Calculations on In substituting for Mo in free-standing monolayer 2H-MoTe2 with r2SCAN+rVV10 + spin-orbit coupling (remark: such values missed their lab check) yield an ε(2-/-) − Ev of 1.19 eV, an Ec − ε(2-/-) of -0.15 eV and a (-1/-2) charge transition level relative to the vacuum level of -3.75 eV.
With DD-RSH-CAM, we obtain for a Ce atom occupying a Si lattice site in alpha-trisilicon tetranitride [P31c] (substitutional on Wyckoff letter c (multiplicity 6), nitrogen coordination number 4, mean neighbour distance 1.74 Å) (remark: less sure for a partly filled d or f shell; not checked against measurements) an ε(-/0) − Ev of 3.86 eV, an Ec − ε(-/0) of 3.39 eV, an ε(2-/-) − Ev of 6.16 eV and an Ec − ε(2-/-) of 1.09 eV.
Calculations on interstitial Ir in m-hafnium(IV) oxide (total magnetic moment 1 μB for q = +4 and 0 μB for q = +3) with DD-r2SCAN (remark: an unsure charge correction) yield an ε(3+/4+) − Ev of 1.20 eV and an Ec − ε(3+/4+) of 5.38 eV.
With DD-RSH-CAM + a hydrogenic model with r2SCAN's band mass, we obtain for an Er atom occupying a Zn lattice site in rhombohedral IGZO [R3m] (remark: the host's gap may be too wide; this method missed its lab check; 4f levels left out) an ε(0/+) − Ev of 4.44 eV and an Ec − ε(0/+) of 0.03 eV.